First-principles data

| Crystal | Case | Method | Remark | Result |
|---|---|---|---|---|
| amorphous HfO2 with 6.7 F per nm² | surface F atom (bonded to Hf; accepting an H bond from N; 1.7 Å below the adsorbate-free surface's top heavy atom) beside intact adsorbed N2H4, coverage 0.84 per nm² | HSE06 ΔSCF on r2SCAN+rVV10 geometries | its lab check passed, but had no case like this; one small patch, and a learned potential made the glass; the surface is metastable, as it has a lower form; a bond of the surface opens | core-level F 1s binding energy (from the vacuum level of the adsorbate-free surface, calibrated to one measured line) 690.76 eV |
| pristine W(110) | F atom (bonded to B, and to W of the surface; one of 3 alike) of intact adsorbed BF3, surface concentration Γ = 0.88 nm⁻² | r2SCAN ΔSCF on r2SCAN+rVV10 geometries | its lab check passed, but had no case like this | core-level F 1s binding energy (from the Fermi level, calibrated to one measured line) 686.11 eV |
| AlN(0001) surface with three F atoms per four surface Al atoms | surface F atom (bonded to Al; level with the adsorbate-free surface's top heavy atom; one of 3 alike) beside intact adsorbed EtOH, surface concentration Γ = 1.00 nm⁻² | HSE06 ΔSCF on r2SCAN+rVV10 geometries | its lab check passed, but had no case like this; the slab has an unscreened polarization field; the slab's own field lowers the top's lines by roughly 0.55 eV against the substrate's; a bond of the surface opens | core-level F 1s binding energy (from the vacuum level of the adsorbate-free surface, calibrated to one measured line) 690.53 eV |